Computed values

formula	symmetry	system	method	remark	result
Al2 C2 Nb1 Zr3	No. 156	same cell size and shape as Zr3NbIn2C2	HSE06	-	DOS within ~0.2 eV of E_F 0.269 states/eV per atom
1T-nickel ditelluride	-	-	PET-OMat-S (machine-learned potential)	doubtful: it includes the strain energy of another functional's geometry	total energy with respect to the R-3m structure -40.81 meV/atom